gas-phase dissociative electron attachment e⁻ + Au(CNMe) → Au + CNMe⁻ (as loosely held pieces), CNMe: methyl isocyanide by PBE0-D3(BJ)//ωB97X-D3(BJ) (remark: not checked against measurements) -> thermochemical threshold at 0 K 1.37 eV